Calculated properties

r²SCAN+rVV10 gives the reaction MoO2Cl2 → MoO2Cl* + Cl* at a full inhibitor layer of butanethiol (bound by BuSH + F* → C4H9S* + HF; 4.2 per nm²), less one molecule per cell, on amorphous HfO2 bearing 6.7 fluorine atoms per square nanometer (in-plane cell area 1.19 nm²) (remark: not checked against measurements; one patch of a glass that a learned potential made; other bonds change too; the slab has a lower form) a reaction energy (from the separated reactants to the adsorbed products) of -0.99 eV.
transition-state theory on r²SCAN+rVV10 gives bis(ethylcyclopentadienyl)ruthenium adsorbed on a full inhibitor layer of diethyl disulfide (bound by Et2S2 → 2 C2H5S*; 2.8 per nm²) on clean (100) surface of TiN (in-plane cell area 1.78 nm²) (remark: not checked against measurements; its electronic state is in doubt; with estimated vibrations) a Arrhenius activation energy of molecular desorption (250 °C) of 0.54 eV, a log10 of the prefactor of molecular desorption in s⁻¹ (250 °C) of 18.2, a log10 of the rate constant of molecular desorption in s⁻¹ (150 °C) of 11.7 and a log10 of the rate constant of molecular desorption in s⁻¹ (250 °C) of 13.0.